Computed values

Ca2ZnO3 in Cc by B1WC → computed E_gap 3.90 eV
ordered Sc0.875In0.125N in P4/mmm, #123 by HSE06 → computed E_gap 1.06 eV